DFT results

crystal, case, method, remark, "core-level Hf 4f7/2 binding energy (from the vacuum level of the adsorbate-free surface, calibrated to one measured line) [eV]"
fluorinated monoclinic HfO2(001) with 7.6 × 10¹⁴ bridging F atoms/cm², "surface Hf atom (bonded to 5 O and 2 F, and to F of the adsorbate; 1.5 Å below the adsorbate-free surface's top heavy atom) beside intact adsorbed MoF6, adsorbed at an areal density of 0.95/nm²", r²SCAN ΔSCF on r²SCAN+rVV10 geometries, "its lab check passed, but had no case like this; one of several forms of this termination; the surface is metastable, as it has a lower form; partly dissociated, with a bond stretched by over 18%; its calibration, in a metal, may not carry over; at best metastable, as a reacted form is lower; less sure for a transition metal in a compound", 23.26